Simulation summary

formula & symmetry & system & functional & remark & result \\
\hline
amorphous In-Ga-Zn oxide (In:Ga:Zn = 10:1:1) & - & In atom (bonded to 5 O; to 6 O without the defect; 2.86 Å from the defect) at an O vacancy (charge 0; the missing O was bonded to 3 In and 1 Ga; nearest metals Ga at 1.7 Å, In at 1.9 Å, In at 2.4 Å, In at 2.9 Å and In at 3.5 Å) & r2SCAN & not checked against measurements; a learned potential made the glass; with the core hole its sign may differ & initial-state In 1s core-level binding energy shift relative to the In average in the defect-free film 0.13 eV; In 1s binding energy shift without final-state effects, relative to the same atom in the absence of the defect 0.21 eV \\
amorphous Al$_{2}$O$_{3}$ with an areal fluorine density of 7.2 atoms/nm² & - & etch step *AlF2 + HF(g) → *AlF2-F + H (on 1 O) (HF splitting its H-F bond), initial bond lengths of the site's one Al: Al–F 1.65 and 1.72 Å, Al–O 1.79 and 1.82 Å, 1.11 nm² surface cell & rev-vdW-DF2//r2SCAN+rVV10 & not checked against measurements; a higher saddle may lie on the way; a lower path may exist; one patch of a glass that a learned potential made; one site of one small amorphous model; the surface is metastable, as it has a lower form & activation barrier relative to the adsorbed reactants 0.94 eV; E$_{TS}$ (relative to separated reactants) 0.02 eV; reverse barrier 0.93 eV \\
layered hexagonal (held flat) AlN with Zn on 8.33% of the cation sites and Zr on 8.33% of the cation sites & - & clamped to the wurtzite phase's (0001) plane at +2% biaxial strain, one quasi-random Al40Zn4Zr4N48 cell & PBEsol & not checked against measurements & a 3.235 Å; c-axis lattice parameter 4.427 Å \\
C & Fd-3m & Tc on C's site, charge 0, spin 1/2, about D2d symmetry, nucleus: C with 4 C at 1.50 to 1.56 Å, 2.59 Å from the atom with the most spin, mean of 8 alike & r2SCAN on HSE06 geometries & - & Voronoi spin population of the atom 0.007 electrons \\
cubic rhodium (Rh) & No. 225 & surface step with line direction [1-12] on the (110) plane, non-reconstructed (7 5 -1) vicinal slab, 1 ML step height, 6.5 Å terrace width & r2SCAN+rVV10 on rescaled PBEsol geometries & run without spin, though a magnetic state lies lower; rough, as it depends on the slab's thickness; such dipoles came out smaller than the few measured ones & step dipole moment per repeat unit (positive when it reduces the work function) -0.030 D \\
α-cristobalite SiO$_{2}$(101) surface with 4.9 single silanol groups per nm² & - & band of the C-C stretch of CH bonded to two C and Ir (mixed with the scissor of CH2 bonded to two C; bend of CH bonded to two C and Ir; one mode per cell) at the reacting site after the step O-H* + Ir(MeCp)(chd) → O-Ir(chd)* + MeCpH (chd = 1,3-cyclohexadiene), cell area 1.6 nm² & r2SCAN+rVV10 & not checked against measurements; the product may have lower forms & out-of-plane IR intensity per cell 0.8 km/mol \\
bromellite (beryllium oxide) & - & substitutional C impurity at the Be site, orientationally averaged, 1×10²⁰ cm⁻³ defects in the -2 charge state, C displaced on relaxation into an interstitial–vacancy-like pair, without phonon–carrier scattering & HSE06 (partly with r2SCAN force constants) + T-matrix and Boltzmann transport & the same calculation in r2SCAN missed its lab check on dopants that give free carriers; the defect's scattering is probably a little low & k$_{L}$ (T = 200 K) 174 W/(m K); k$_{L}$ (T = 400 K) 108 W/(m K); k$_{L}$ (T = 600 K) 83.5 W/(m K) \\
cubic iridium (Ir) & No. 225 & substrate-free layer, 5.01 nm thick, parallel to the (100) plane, 26-layer slab & RPBE on rescaled r2SCAN geometries & - & density of states at the Fermi level 1.02 states/(eV atom) \\